{"formula": "zinc-blende SiC", "case": "silicon vacancy, 3C polytype, charge -1, spin 3/2, about Td symmetry, nucleus: Si with 4 C at 1.88 to 1.89 Å, 4.73 Å from the atom with the most spin, mean of 12 alike", "xc": "r2SCAN on HSE06 geometries", "remark": "the isotropic part lacks core polarization", "isotropic ²⁹Si hyperfine coupling a [MHz]": 0.67, "axial ²⁹Si hyperfine coupling b (A∥ = a + 2b) [MHz]": -0.06}
{"formula": "cubic Mo", "sg": "Im-3m, No. 229", "case": "Mn solute atom at the (110) surface, unreconstructed vicinal (5 4 -1) surface, steps along [1-11], terrace width 11.5 Å, one Mn per 8.1 Å of step length, Mn substituting for a step-edge Mo atom", "xc": "RPBE on rescaled PBEsol geometries", "magnetic moment of Mn [μB]": 3.1}
{"formula": "pristine TiN(100)", "case": "full inhibitor layer of imidazole (bound by imidazole → C3H3N2* + ½ H2), 1.78 nm² supercell, coverage of 3.9 molecules/nm²", "xc": "r2SCAN+rVV10", "work function [eV]": 5.37}
{"formula": "ferroelectric orthorhombic ZrO2", "case": "substitutional boron impurity at the zirconium site, atoms exchanged with reservoirs of the pure elements", "xc": "HSE", "remark": "a hybrid suits this metal reservoir poorly; not checked against measurements", "formation energy with Fermi level in mid gap [eV]": 5.42, "most stable charge with Fermi level in mid gap [e]": -1, "formation energy with Fermi level at valence band top (charge +3) [eV]": 4.04, "formation energy with Fermi level at valence band top (charge +2) [eV]": 4.68, "formation energy with Fermi level at valence band top (charge +1) [eV]": 5.61, "formation energy with Fermi level at valence band top (charge -1) [eV]": 8.18}
{"formula": "pristine a-InGaZnO4 after substitution of S for 6.0 O/nm²", "case": "reaction O(surface) + H2S(g) → S(surface) + H2O(g), lateral cell area of 1.16 nm²", "xc": "HSE06//r2SCAN+rVV10", "remark": "not checked against measurements; a rebuilt layer, which a real surface needn't reach; one patch of a glass that a learned potential made", "mean reaction energy (from zero up to this coverage) [eV]": -1.10, "mean reaction energy (from 3.4 per nm² up to this coverage) [eV]": -0.89}
{"formula": "loss of a C atom from CNH2* to the Al/Co-terminated CoAl(110) surface, leaving NH2* + C*", "xc": "rev-vdW-DF2", "C-N distance in the transition state (breaking bond) [Å]": 2.27, "magnitude of the transition state's imaginary frequency (rigid slab) [cm-1]": 186, "net Bader charge on the adsorbate in the transition state [e]": -1.50, "zero-point correction to the forward barrier [eV]": -0.08}
{"formula": "hydroxylated monoclinic HfO2(-111) with 2.3 terminal OH, 2.3 bridging OH and 2.3 H2O per nm²", "case": "etch step HCl(g) → Cl (on 1 Hf) + H (on 1 O) (HCl splitting its H-Cl bond, starting over Hf and O), lateral cell area of 1.31 nm²", "xc": "ωB97M-V//r2SCAN+rVV10", "remark": "not checked against measurements", "reaction energy (from the separated reactants to the product) [eV]": -1.55, "energy of the same dissociation (from the separated reactants to its lowest product found, which may be bonded otherwise than in the equation) [eV]": -1.65}
{"formula": "third transition state in the aqueous cleavage of the Si-N bond of Si(NHSiH3)3-NH2 (a cluster model of silicon nitride) by OH⁻ with N(CH3)4⁺", "case": "3 further explicit waters, etchant at 1 mol/L, its parts already together, associative path; at this point: Si-N breaks", "xc": "B3LYP-D4/C-PCM", "Si-N distance (bond to the leaving group) [Å]": 2.435, "magnitude of the imaginary frequency [cm-1]": 101}
{"formula": "a-In–Ga–Zn–O with cation ratio In:Ga:Zn = 1:1:4", "case": "In atom (neighbours O at 2.10, 2.11, 2.12, 2.12 and 2.18 Å; nearest metal Zn at 2.98 Å; 4.72 Å from the defect) at an O vacancy (charge +1; the missing O was bonded to 4 Zn; nearest metals Zn at 1.8 Å, Zn at 1.9 Å, Zn at 2.0 Å, Zn at 3.0 Å and Zn at 3.3 Å)", "xc": "HSE06 on r2SCAN geometries", "remark": "a learned potential made the glass; it may ionize in a larger cell; this form is never the stable one in HSE06", "net s spin on the atom (in its PAW sphere) [electrons]": 0.006, "net p spin on the atom (in its PAW sphere) [electrons]": 0.000, "net d spin on the atom (in its PAW sphere) [electrons]": 0.001}
{"formula": "wurtzite GaN", "case": "zinc–vacancy pair moving on the gallium sublattice, path: the lowest for long-range travel within one plane, charge -4", "xc": "GGA-PBEsol", "remark": "the pair may not be bound; a rival form or path lies close; not checked against measurements", "migration volume (positive if pressure raises the barrier) [Å³]": -2.4, "slope of the migration barrier with tensile biaxial strain in the (001) plane [meV/%]": 59, "slope of the migration barrier with tensile strain under uniaxial stress along [100] (minimum over orientations) [meV/%]": -43, "slope of the migration barrier with tensile strain under uniaxial stress along [100] (maximum over orientations) [meV/%]": 118}
{"formula": "interstitial C at the coincidence interface of tetragonal MoSi2(110) with two sheets of graphene", "case": "one solute atom per 0.71 nm², matched at 4:13 surface cells, rotated by 13.9°, graphene strained by 2.1% and 1.8%", "xc": "r2SCAN+rVV10", "remark": "the same calculation in r2SCAN missed its lab check; an idealized interface, with no sites tried inside the graphene; may not be fully relaxed", "Rice-Wang change in the work of separation per solute atom (negative if embrittling) (solute on the MoSi2 fracture surface) [eV]": -0.25, "change in the work of separation per area (solute on the MoSi2 fracture surface) [J/m²]": -0.06}
{"formula": "CH2CHCH2NC_ad → CH2CHCHNC_ad + H_ad on δ-Ni2Si (100) (Ni-terminated, axes b < a < c)", "xc": "RPBE//rev-vdW-DF2", "remark": "not checked against measurements", "reaction energy (each species adsorbed separately) [eV]": 0.46}
{"formula": "dissociation of adsorbed CH3NC(CH3)NC into adsorbed CH2NC(CH3)NC and H on Ru(10-15)", "xc": "harmonic transition-state theory on optB88-vdW//rev-vdW-DF2", "remark": "the same calculation in rev-vdW-DF2 missed its lab check on barriers", "log10 of the forward rate constant in s⁻¹ (200 °C)": 8.4, "log10 of the forward rate constant in s⁻¹ (300 °C)": 9.1, "log10 of the forward rate constant in s⁻¹ (400 °C)": 9.5, "log10 of the backward rate constant in s⁻¹ (300 °C, per site at unit coverages)": 5.3}
{"formula": "the gas-phase dissociation Ir(allyl)(CO)2 → Ir(allyl)(CO) + CO", "xc": "PBE0-D3(BJ)//ωB97X-D3(BJ)", "remark": "not checked against measurements", "bond dissociation energy at 0 K [eV]": 2.68}
{"formula": "intermediate in the aqueous cleavage of the Si-O bond of SiH(OSiH3)2-OSiH3 (a cluster model of hydrogen silsesquioxane) by H3PO4", "case": "3 further explicit waters, etchant at 1 mol/L, associative path; at this point: adduct", "xc": "ωB97M-V/SMD//B3LYP-D4", "Si-O Wiberg bond order (bond to the leaving group)": 0.67, "intrinsic atomic orbital charge on the central Si [e]": 1.61, "intrinsic atomic orbital charge on the leaving O [e]": -1.00}
{"formula": "CoSi2(111) (bare, Si-Co-Si termination)", "case": "butanethiol adsorbed, lateral cell area: 1.10 nm²", "xc": "r2SCAN+rVV10", "change in the cell's dipole moment on adsorption (positive if its positive end points outward) [e Å]": 0.59, "change in work function on adsorption [eV]": -0.96, "zero-point correction to the adsorption energy [eV]": 0.04, "harmonic entropy of adsorption (250 °C, 1 bar) [J/(mol K)]": -185}
{"formula": "clean C54-TiSi2(001) with adsorbed MoO2Cl2", "case": "coverage 0.64 per nm², reacted: split into MoO2Cl (on Si and Ti) and Cl (on Ti), 1 Mo-Cl bond opened", "xc": "rev-vdW-DF2", "remark": "not checked against measurements; the thin slab distorts; the surface is metastable, as it has a lower form; other products may be lower", "reactive adsorption energy from the gas (negative if exothermic) [eV]": -5.29}
{"formula": "orthorhombic Si2N2O", "sg": "Cmc21, No. 36", "case": "hydrogen–phosphorus defect pair (H_i–P_Si), charge -2, atom: P with 2 N at 1.78 to 1.82 Å and 1 Si at 2.28 Å, part of the defect", "xc": "r2SCAN ΔSCF", "remark": "such values missed their lab check, which had only other elements", "core-level P 2p binding-energy shift (relative to P on Si's site at charge +1) [eV]": -7.31, "initial-state part of the P 2p shift (relative to P on Si's site at charge +1) [eV]": -6.92, "final-state (screening) part of the P 2p shift (relative to P on Si's site at charge +1) [eV]": -0.39}
{"formula": "Ti_4/α-cristobalite SiO2(101) with 4.9 single Si–OH groups per nm²", "case": "before reaction with the surface", "xc": "GGA-PBEsol", "remark": "the same calculation in r2SCAN+rVV10 missed its lab check; may include a change of the surface itself; rests on an intact structure that is metastable against reacting with the surface; the flat form isn't level", "energy of the heaped or upright form less the flat-lying form [eV]": -0.61}
{"formula": "O2* → 2 O* on Ir(211)", "xc": "RPBE//rev-vdW-DF2", "remark": "not checked against measurements", "reaction energy (each species adsorbed separately) [eV]": -2.59}
{"formula": "an isolated pair of neutral Ru and La atoms", "case": "lowest electronic state found, classical scattering by the repulsive part of the potential, by centre-of-mass energy", "xc": "scalar-relativistic PBE0", "remark": "not checked against measurements", "momentum-transfer cross section (at 100 eV) [Å²]": 4.94, "momentum-transfer cross section (at 300 eV) [Å²]": 3.39, "momentum-transfer cross section (at 1000 eV) [Å²]": 1.97, "momentum-transfer cross section (at 3000 eV) [Å²]": 1.07}
{"formula": "CH2OH(ads) → CHOH(ads) + H(ads) on Al-terminated RuAl(100)", "xc": "r2SCAN+rVV10//rev-vdW-DF2", "remark": "not checked against measurements", "reaction energy (each species adsorbed separately) [eV]": 1.21}
{"formula": "amorphous W2N", "xc": "r²SCAN", "remark": "not checked against measurements; a learned potential made the glass", "density [g/cm³]": 16.05, "rough bulk modulus [GPa]": 280}
{"formula": "Si0.5Ge0.5(100), with OH on each dimer's Si and H on its Ge, on alternate sides of the row", "case": "recoil ejection of GeH from the surface, kick along the outward normal to the group GeH as a whole, which has 1 Ge-Ge and 2 Ge-Si bonds to the surface and whose Ge lies 2.12 Å below the highest atom, 1.22 nm² cell at 0 K", "xc": "r²SCAN", "length of its Ge-Ge bond to the surface (before the kick) [Å]": 2.45, "mean length of its Ge-Si bonds to the surface (before the kick) [Å]": 2.44, "Ge-H bond length within the group (before the kick) [Å]": 1.55, "total Bader charge of the group (before the kick) [e]": -0.20}
{"formula": "N(CH3)2 transfer from adsorbed Si(CH3)3(N(CH3)2) to the W(110) surface (leaving adsorbed Si(CH3)3)", "xc": "rev-vdW-DF2", "remark": "not checked against measurements", "reaction energy (each species adsorbed separately) [eV]": -1.14}
{"formula": "slab model of the orthorhombic Pca21 Hf0.5Zr0.5O2 (100) surface (free-standing, 2 cation layers)", "case": "spontaneous polarization along c, Hf/Zr/Hf/Zr plane sequence, top and bottom surfaces each with 2 H2O added per 26 Å²", "xc": "r2SCAN+rVV10", "remark": "not checked against measurements; sensitive to the arrangement of H; the k-mesh can miss a band edge", "ionisation energy (polarization's positive face) [eV]": 6.27, "ionisation energy (polarization's negative face) [eV]": 6.44, "electron affinity (polarization's positive face) [eV]": 1.42, "electron affinity (polarization's negative face) [eV]": 1.59, "calculated band gap (counting any surface states) [eV]": 4.8}
{"formula": "amorphous Ga2O3", "case": "O atom (bonded to 3 Ga; 3.96 Å from the defect) (the higher in shift of 2 such) at an O vacancy (charge +2; the missing O was bonded to 3 Ga; nearest metals Ga at 1.7 Å, Ga at 2.0 Å, Ga at 2.0 Å, Ga at 3.0 Å and Ga at 3.5 Å)", "xc": "r²SCAN", "remark": "not checked against measurements; a learned potential made the glass; includes a lasting rearrangement of the glass; without the cell's charged background, about 0.2 eV higher per unit of positive charge; with the core hole its sign may differ", "initial-state O 1s binding-energy shift (relative to its element's mean in the defect-free film) [eV]": 0.19, "initial-state O 1s binding-energy shift (relative to the same atom without the defect) [eV]": 0.04}
{"formula": "the gas-phase reaction In(NEt2)3 + HF → InF(NEt2)2 + HNEt2", "xc": "ωB97M-V//PBE0-D3(BJ)", "remark": "not checked against measurements", "reaction enthalpy at 298 K [kJ/mol]": -67.0, "Gibbs energy of reaction at 298 K and 1 bar [kJ/mol]": -82, "Gibbs energy of reaction at 500 K and 1 bar [kJ/mol]": -94, "Gibbs energy of reaction at 700 K and 1 bar [kJ/mol]": -105}
{"formula": "gas-phase reaction Si(NCO)4 → Si(NCO)3 + NCO", "xc": "ωB97M-V//PBE0-D3(BJ)", "remark": "not checked against measurements", "bond dissociation enthalpy at 298 K [kJ/mol]": 521.1, "Gibbs energy of reaction at 298 K and 1 bar [kJ/mol]": 469, "Gibbs energy of reaction at 500 K and 1 bar [kJ/mol]": 432, "Gibbs energy of reaction at 700 K and 1 bar [kJ/mol]": 393}
{"formula": "gas-phase reaction MoMe5 → MoMe4 + Me", "xc": "a collision-limit estimate on ωB97M-V//PBE0-D3(BJ)", "remark": "not checked against measurements", "log10 of an upper bound on the high-pressure rate constant in s⁻¹ (200 °C)": 4.2, "log10 of an upper bound on the high-pressure rate constant in s⁻¹ (300 °C)": 6.6, "log10 of an upper bound on the high-pressure rate constant in s⁻¹ (400 °C)": 8.3}
{"formula": "N_O in amorphous In-Ga-Zn-O (In:Ga:Zn = 1:3:2)", "case": "original O-site coordination: 1 Ga + 2 In at 1.87, 2.07 and 2.07 Å, respectively", "xc": "r²SCAN", "remark": "a learned potential made the glass; not checked against measurements, and a related check on crystals missed; a single hole may be bound too weakly; one site in one model; the holes would rather be in the valence band", "transition level below conduction band (+1/0) [eV]": 1.69, "transition level above valence band (+1/0) [eV]": -0.05}
{"formula": "the gas-phase dissociative electron attachment e⁻ + W(O)Me2 → W(O)Me + CH3⁻", "xc": "ωB97M-V//ωB97X-D3(BJ)", "remark": "not checked against measurements; a ground state's spin is unsure", "thermochemical threshold energy at 0 K [eV]": 3.26}